Task: estimate the LDA result for trigonal SnGeSe4 (P-3m1) (uniaxially strained by -1.2% along [0001]).
Answer: density of electronic states g(E) within roughly 0.2 eV on either side of the Fermi level 0.197 states/eV per atom, strain energy per atom 0.212 meV per atom and uniaxial normal stress (compression negative) -0.251 GPa

Task: estimate the r²SCAN result for monoclinic Ru2GeSi (P2_1).
Answer: atomic volume 14 A^3/atom